DFT results

We ran Boltzmann equation in PET-MAD, on a structure that the potential relaxed and DFT didn't on SnBaS3 (Pnma) (temperature: 300) and found that its relative coherence contribution to the lattice thermal conductivity at 300 K (BTE, machine-learned potential) is 6.64 %, its fractional four-phonon scattering rate Γ4/Γ_tot of heat-carrying phonons at 300 K from the Boltzmann transport equation (BTE) using an ML interatomic potential is 5.2 %, its phonon MFP at 50% of cumulative κL at 300 K from the Boltzmann transport equation with an MLIP is 28.1 nm, its lattice thermal conductivity along the a axis at 300 K from the Boltzmann transport equation with a machine learning interatomic potential is 2.03 W m⁻¹ K⁻¹, its MLIP-BTE κl ∥ b at 300 K is 3.54 W m⁻¹ K⁻¹ and its κph ∥ c (300 K, BTE, ML potential) is 2.19 W m⁻¹ K⁻¹.

When Cs2GeTe4 (Pnma) (temperature: 300) is calculated with Boltzmann equation in PET-MAD, on a structure that the potential relaxed and DFT didn't, the relative coherence contribution to the lattice thermal conductivity at 300 K (BTE, machine-learned potential) is 25.17 %, the fractional four-phonon scattering rate Γ4/Γ_tot of heat-carrying phonons at 300 K from the Boltzmann transport equation (BTE) using an ML interatomic potential is 10.0 %, the phonon MFP at 50% of cumulative κL at 300 K from the Boltzmann transport equation with an MLIP is 9.8 nm, the lattice thermal conductivity along the a axis at 300 K from the Boltzmann transport equation with a machine learning interatomic potential is 0.24 W m⁻¹ K⁻¹, the MLIP-BTE κl ∥ b at 300 K is 0.47 W m⁻¹ K⁻¹ and the κph ∥ c (300 K, BTE, ML potential) is 0.30 W m⁻¹ K⁻¹.

We ran Boltzmann equation in PET-MAD, on a structure that the potential relaxed and DFT didn't on Al2Ag2TeS3 (C2) (temperature: 300) and found that its relative coherence contribution to the lattice thermal conductivity at 300 K (BTE, machine-learned potential) is 15.00 %, its fractional four-phonon scattering rate Γ4/Γ_tot of heat-carrying phonons at 300 K from the Boltzmann transport equation (BTE) using an ML interatomic potential is 22.6 %, its phonon MFP at 50% of cumulative κL at 300 K from the Boltzmann transport equation with an MLIP is 9.4 nm, its lattice thermal conductivity along the a axis at 300 K from the Boltzmann transport equation with a machine learning interatomic potential is 1.00 W m⁻¹ K⁻¹, its MLIP-BTE κl ∥ b at 300 K is 0.78 W m⁻¹ K⁻¹ and its κph ∥ c (300 K, BTE, ML potential) is 0.88 W m⁻¹ K⁻¹.

When YNa5O4 (Pbca) (temperature: 300) is calculated with Boltzmann equation in PET-MAD, on a structure that the potential relaxed and DFT didn't, the relative coherence contribution to the lattice thermal conductivity at 300 K (BTE, machine-learned potential) is 23.17 %, the fractional four-phonon scattering rate Γ4/Γ_tot of heat-carrying phonons at 300 K from the Boltzmann transport equation (BTE) using an ML interatomic potential is 4.8 %, the phonon MFP at 50% of cumulative κL at 300 K from the Boltzmann transport equation with an MLIP is 30.7 nm, the lattice thermal conductivity along the a axis at 300 K from the Boltzmann transport equation with a machine learning interatomic potential is 2.49 W m⁻¹ K⁻¹, the MLIP-BTE κl ∥ b at 300 K is 2.66 W m⁻¹ K⁻¹ and the κph ∥ c (300 K, BTE, ML potential) is 2.57 W m⁻¹ K⁻¹.

We ran Boltzmann equation in PET-MAD, on a structure that the potential relaxed and DFT didn't on SiPN3 (P21) (temperature: 300) and found that its relative coherence contribution to the lattice thermal conductivity at 300 K (BTE, machine-learned potential) is 0.13 %, its fractional four-phonon scattering rate Γ4/Γ_tot of heat-carrying phonons at 300 K from the Boltzmann transport equation (BTE) using an ML interatomic potential is 5.5 %, its phonon MFP at 50% of cumulative κL at 300 K from the Boltzmann transport equation with an MLIP is 257.7 nm, its lattice thermal conductivity along the a axis at 300 K from the Boltzmann transport equation with a machine learning interatomic potential is 92.72 W m⁻¹ K⁻¹, its MLIP-BTE κl ∥ b at 300 K is 103.99 W m⁻¹ K⁻¹ and its κph ∥ c (300 K, BTE, ML potential) is 91.96 W m⁻¹ K⁻¹.

We ran Boltzmann equation in PET-MAD, on a structure that the potential relaxed and DFT didn't on Ga3O7As (R3m) (temperature: 300) and found that its relative coherence contribution to the lattice thermal conductivity at 300 K (BTE, machine-learned potential) is 10.08 %, its fractional four-phonon scattering rate Γ4/Γ_tot of heat-carrying phonons at 300 K from the Boltzmann transport equation (BTE) using an ML interatomic potential is 19.7 %, its phonon MFP at 50% of cumulative κL at 300 K from the Boltzmann transport equation with an MLIP is 24.3 nm, its lattice thermal conductivity along the a axis at 300 K from the Boltzmann transport equation with a machine learning interatomic potential is 4.16 W m⁻¹ K⁻¹, its MLIP-BTE κl ∥ b at 300 K is 4.16 W m⁻¹ K⁻¹ and its κph ∥ c (300 K, BTE, ML potential) is 4.59 W m⁻¹ K⁻¹.

We ran Boltzmann equation in PET-MAD, on a structure that the potential relaxed and DFT didn't on TiCr2O8 (Pnnm) (temperature: 300) and found that its relative coherence contribution to the lattice thermal conductivity at 300 K (BTE, machine-learned potential) is 39.42 %, its fractional four-phonon scattering rate Γ4/Γ_tot of heat-carrying phonons at 300 K from the Boltzmann transport equation (BTE) using an ML interatomic potential is 22.7 %, its phonon MFP at 50% of cumulative κL at 300 K from the Boltzmann transport equation with an MLIP is 1.9 nm, its lattice thermal conductivity along the a axis at 300 K from the Boltzmann transport equation with a machine learning interatomic potential is 1.09 W m⁻¹ K⁻¹, its MLIP-BTE κl ∥ b at 300 K is 1.48 W m⁻¹ K⁻¹ and its κph ∥ c (300 K, BTE, ML potential) is 2.01 W m⁻¹ K⁻¹.

We ran Boltzmann equation in PET-MAD, on a structure that the potential relaxed and DFT didn't on silver indium telluride (I-42d) (temperature: 300) and found that its relative coherence contribution to the lattice thermal conductivity at 300 K (BTE, machine-learned potential) is 5.23 %, its fractional four-phonon scattering rate Γ4/Γ_tot of heat-carrying phonons at 300 K from the Boltzmann transport equation (BTE) using an ML interatomic potential is 30.2 %, its phonon MFP at 50% of cumulative κL at 300 K from the Boltzmann transport equation with an MLIP is 109.6 nm, its lattice thermal conductivity along the a axis at 300 K from the Boltzmann transport equation with a machine learning interatomic potential is 1.72 W m⁻¹ K⁻¹, its MLIP-BTE κl ∥ b at 300 K is 1.72 W m⁻¹ K⁻¹ and its κph ∥ c (300 K, BTE, ML potential) is 1.78 W m⁻¹ K⁻¹. Experiment gives AgInTe2 (I-42d) a thermal conductivity of 1.5 W/(m K) (chalcopyrite) and a thermal conductivity of 0.8 W/(m K) (chalcopyrite, polycrystal, total thermal conductivity).